Calculated properties

[r²SCAN] ZnNiCo2N (space group P4/mmm): mean Bader charge (Co) = 0.42 e, mean Bader charge (Ni) = 0.25 e, mean Bader charge (Zn) = 0.26 e, mean Bader charge (N) = -1.35 e
[r²SCAN] Rh3BaB2 (space group P6/mmm): mean Bader charge (Ba) = 1.15 e, mean Bader charge (Rh) = -0.30 e, mean Bader charge (B) = -0.12 e
[r²SCAN+rVV10] Rb2NaBiBr6 (space group P21/c): mean Bader charge (Rb) = 0.86 e, mean Bader charge (Na) = 0.87 e, mean Bader charge (Bi) = 1.54 e, mean Bader charge (Br) = -0.69 e
[r²SCAN+rVV10] La4GeBiTe2 (space group P2/m): mean Bader charge (La) = 1.56 e, mean Bader charge (Ge) = -1.92 e, mean Bader charge (Bi) = -1.59 e, mean Bader charge (Te) = -1.36 e
[r²SCAN] RuCuZn2 (space group Fm-3m): mean Bader charge (Ru) = -0.52 e, mean Bader charge (Cu) = -0.02 e, mean Bader charge (Zn) = 0.27 e
[r²SCAN] La7Ni3 (space group P63mc): mean Bader charge (La) = 0.68 e, mean Bader charge (Ni) = -1.58 e
[r²SCAN] GaCu2Sc2 (space group Immm): mean Bader charge (Sc) = 1.50 e, mean Bader charge (Cu) = -1.08 e, mean Bader charge (Ga) = -0.84 e
[r²SCAN] Na2Al2As3 (space group P21/c): mean Bader charge (Na) = 0.84 e, mean Bader charge (Al) = 2.00 e, mean Bader charge (As) = -1.90 e
[r²SCAN] Ga6MnHf2 (space group C2/m): mean Bader charge (Hf) = 1.43 e, mean Bader charge (Mn) = 0.14 e, mean Bader charge (Ga) = -0.50 e
[r²SCAN] LiSbTe3O12 (space group P2): mean Bader charge (Li) = 0.91 e, mean Bader charge (Sb) = 3.09 e, mean Bader charge (Te) = 3.43 e, mean Bader charge (O) = -1.19 e
[r²SCAN] CuPd3Hf8 (space group P4/mmm): mean Bader charge (Pd) = -1.49 e, mean Bader charge (Cu) = -1.18 e
[r²SCAN] paratellurite (TeO2): mean Bader charge (Te) = 2.47 e, mean Bader charge (O) = -1.24 e
[r²SCAN] LaCm4N5 (space group I4): mean Bader charge (La) = 1.78 e, mean Bader charge (Cm) = 1.75 e, mean Bader charge (N) = -1.76 e
[r²SCAN] Mg5PdIn6 (space group Immm): mean Bader charge (Mg) = 1.47 e, mean Bader charge (Pd) = -0.97 e, mean Bader charge (In) = -1.06 e
[r²SCAN] Ca2Rh3Sn5 (space group Cmc21): mean Bader charge (Ca) = 1.36 e, mean Bader charge (Rh) = -1.12 e, mean Bader charge (Sn) = 0.13 e
[r²SCAN+U] MnRb2O4 (space group Pnma): mean Bader charge (Rb) = 0.89 e, mean Bader charge (Mn) = 1.99 e, mean Bader charge (O) = -0.94 e
[r²SCAN] MgCo2Ga (space group P4/mmm): mean Bader charge (Mg) = 1.56 e, mean Bader charge (Co) = -0.82 e, mean Bader charge (Ga) = 0.07 e
[r²SCAN] SnCoZr (space group P-62m): mean Bader charge (Zr) = 1.46 e, mean Bader charge (Co) = -1.04 e, mean Bader charge (Sn) = -0.42 e
[r²SCAN] ordered Rb0.25K0.75F (space group Cmmm): mean Bader charge (Rb) = 0.88 e, mean Bader charge (K) = 0.87 e, mean Bader charge (F) = -0.87 e
[r²SCAN] TmNiBi (space group F-43m): mean Bader charge (Tm) = 1.54 e, mean Bader charge (Ni) = -0.81 e, mean Bader charge (Bi) = -0.73 e
[r²SCAN+rVV10] TeSe (space group I4/m): mean Bader charge (Te) = 0.36 e, mean Bader charge (Se) = -0.36 e
[r²SCAN+U] UIn2RbBr6 (space group R3): mean Bader charge (Rb) = 0.86 e, mean Bader charge (In) = 0.75 e, mean Bader charge (U) = 2.02 e, mean Bader charge (Br) = -0.73 e
[r²SCAN] AgCoSc4 (space group F-43m): mean Bader charge (Sc) = 1.18 e, mean Bader charge (Co) = -2.75 e, mean Bader charge (Ag) = -1.66 e
[r²SCAN] La3CoAl (space group C2/m): mean Bader charge (La) = 0.86 e, mean Bader charge (Co) = -1.30 e, mean Bader charge (Al) = -1.29 e